| formula | theory | nearest-neighbour distance to Co at the saddle point for the most facile hop [Å] | vertical distance above the clean surface's outermost atom at the saddle of the minimum-barrier hop [Å] | atoms-in-molecules (AIM) charge at the saddle point of the minimum-barrier hop [e] | absolute Hirshfeld spin moment of the adatom at the saddle point of the easiest hop [μB] |
|---|---|---|---|---|---|
| single germanium atom on the (0001) face of cobalt | RPBE | 2.33 | 1.91 | 0.13 | 0.23 |